With r²SCAN+rVV10, for its lowest face, we obtain for In2Ca4N in Cmmm, orthorhombic a surface energy of 0.90 J m-2 and a work function of 3.01 eV.